Compound; Functional; Remark; Result
CuInSe₂ (110) (I4̄2d) with a BaTiO₃ (110) (P4mm) overlayer; r2SCAN+rVV10; -; "work of separation per unit area 1.05 J m⁻²; shortest interatomic distance across the interface 2.25 Å; interfacial dipole energy -1.30 eV"
AlP (110) (F4̄3m) with a SnS₂ (0001) (P3̄m1) overlayer; r2SCAN+rVV10; -; "work of separation per unit area 0.151 J m⁻²; shortest interatomic distance across the interface 2.14 Å; interfacial dipole energy 0.357 eV"
AlN (101̄0) (P6₃mc) with a TeO₂ (101) (P4₁2₁2) overlayer; r2SCAN+rVV10; -; "work of separation per unit area 1.80 J m⁻²; shortest interatomic distance across the interface 1.81 Å; interfacial dipole energy -0.804 eV"
BN (110) (F4̄3m) with a Hf (101̄0) (P6₃/mmc) overlayer; r2SCAN+rVV10; this method failed a lab check: work of separation; work of separation per unit area 2.62 J m⁻²